ZnHgSe2 [P-4m2]
functional: Stillinger-Weber (force field)
energy of mixing from ZnSe and HgSe in the F-43m structure: 13.43 meV/atom